{"compound": "reaction 3 Al(CH3CH(CH2)CH3)3(g) + Cu(P(CH3)3)(acac)(g) → CuAl2(s) + Al(CH3CH(CH2)CH3)2(acac)(g) + 7 CH3C(CH2)CH3(g) + P(CH3)3(g) + 7/2 H2(g)", "system": "acac: acetylacetonate", "method": "CCSD(T) with measured sublimation enthalpies and rev-vdW-DF2's formation energy of the solid", "enthalpy of reaction at 298 K [eV]": 1.79}
{"compound": "SiHI₂ + CHF₃ abstraction channel of the gas-phase SiH₂I₂ + CF₃ reaction", "method": "ωB97X-D3(BJ)", "C–H internuclear separation for the new bond in the second-listed product [Å]": 1.10, "Mayer bond order of the second product's new carbon–hydrogen bond": 0.99, "Hirshfeld partial charge q(C) in the second product [e]": 0.21}
{"compound": "Mo", "space_group": "Im-3m", "system": "B-F pair (interstitial B and F off-centre on a vacant Mo site), 108-site supercell", "method": "DFT (r2SCAN)", "remark": "not checked against measurements; may include binding to the vacancy beside F; the interaction reaches far, so further shells and periodic images may matter", "maximum binding energy among the configurations examined (attraction positive) [eV]": 1.971}
{"compound": "amorphous mixed oxide of indium, gallium and zinc in the atomic proportions 1:4:1", "system": "O atom (neighbours Ga at 1.91 Å (which has 5 O), In at 2.13 Å (5 O), In at 2.16 Å (6 O)), melt-quench model no. 4, without defects, 1 eV smearing, energy calibration from the experimental ZnO peak position", "method": "r²SCAN with a full core hole", "remark": "such values missed their lab check; a learned potential made the glass", "photon energy at which the O K-edge absorption cross section first reaches 0.25 Mb [eV]": 531.32, "E_centroid (O K-edge XAS, 528–548 eV) [eV]": 538.76, "O K-edge XANES peak energy (peak 1 of 2) [eV]": 532.8, "O K-edge photoabsorption peak location (no. 2 of 2) [eV]": 539.9}